When cubic SiGe(110)/tetragonal Ga₂AsP(100) [zincblende (110)], fit 3 is calculated with r2SCAN+rVV10 (remark: this method missed its lab check), the valence band offset ΔEv (positive if lower in Ga₂AsP) is 0.46 eV and the conduction band offset ΔEc (positive if lower in Ga₂AsP) is -0.25 eV.

When Hf(0001) deposited on N-terminated δ-MoN-structured MoN(112̄0) is calculated with r2SCAN+rVV10, the equilibrium interfacial distance d0 is 0.84 Å.

We ran r2SCAN+rVV10 on the rhombohedral MoS₂(0001)/cubic CdS(111)A interface and found that its interface separation energy is 0.36 J/m2, its shortest distance across the interface is 3.18 Å and its interfacial dipole energy is -0.16 eV.

We ran r2SCAN+rVV10 on the orthorhombic ScAlN₂(100) [wurtzite (11-20)]/orthorhombic Ge₂ON₂(100) interface and found that its interface separation energy is 3.59 J/m2, its shortest distance across the interface is 1.79 Å and its interfacial dipole energy is -2.71 eV.